r2SCAN-D4//ωB97X-D3(BJ) gives the gas-phase dissociation [ZnCl2]2 → ZnCl2 + ZnCl2 (remark: not checked against measurements) a dissociation energy at 0 K of 0.95 eV.
B2GP-PLYP-D3(BJ)//ωB97X-D3(BJ) predicts that the gas-phase dissociation MeC≡CMe → CH3CCCH2 + H (parent molecule: 2-butyne) (remark: not checked against measurements) has a dissociation energy at 0 K of 3.78 eV.
PBE0-D3(BJ)//ωB97X-D3(BJ) predicts that ZrCl → Zr + Cl (gas phase) (remark: not checked against measurements; a ground state's spin is unsure; an atom's spin-orbit lowering may be too small) has a dissociation energy at 0 K of 5.01 eV.
B2GP-PLYP-D3(BJ)//ωB97X-D3(BJ) gives the gas-phase dissociation Ru(allyl)Br(CO) → RuBr(CO) + allyl (remark: not checked against measurements; a ground state's spin is unsure) a dissociation energy at 0 K of 3.70 eV.
B2GP-PLYP-D3(BJ)//ωB97X-D3(BJ) gives the gas-phase dissociation C2H5Cl → C2H5 + Cl (parent molecule: chloroethane) (remark: not checked against measurements) a dissociation energy at 0 K of 3.48 eV.
r2SCAN-D4//ωB97X-D3(BJ) predicts that the dissociation of MoOF into MoO and F in the gas phase (remark: not checked against measurements) has a dissociation energy at 0 K of 6.00 eV.
PBE0-D3(BJ)//ωB97X-D3(BJ) predicts that the dissociation of AlH$_2$(OH) into AlH(OH) and H in the gas phase (remark: not checked against measurements) has a dissociation energy at 0 K of 3.37 eV.
B2GP-PLYP-D3(BJ)//ωB97X-D3(BJ) gives the gas-phase dissociation MoPhCl5 → MoPhCl4 + Cl (remark: not checked against measurements) a dissociation energy at 0 K of 1.43 eV.
B2GP-PLYP-D3(BJ)//ωB97X-D3(BJ) predicts that the gas-phase dissociation Pd(allyl)F → Pd(allyl) + F (remark: not checked against measurements) has a dissociation energy at 0 K of 4.51 eV.
ωB97M-V//ωB97X-D3(BJ) gives the gas-phase dissociation Mg(allyl)2 → Mg(allyl) + allyl (remark: not checked against measurements) a dissociation energy at 0 K of 2.29 eV.
r2SCAN-D4//ωB97X-D3(BJ) predicts that HfF → Hf + F (gas phase) (remark: not checked against measurements; an atom's spin-orbit lowering may be too small) has a dissociation energy at 0 K of 6.90 eV.
ωB97M-V//ωB97X-D3(BJ) gives the gas-phase dissociation Nb(NMe2)4 → Nb(NMe2)3 + NMe2 (remark: not checked against measurements) a dissociation energy at 0 K of 3.58 eV.